DFT results

InGaAlBN4 in I-4 was studied in PET-MAD-S 1.6 (machine-learned potential), where its formation energy from the elements equals -0.67 eV/atom.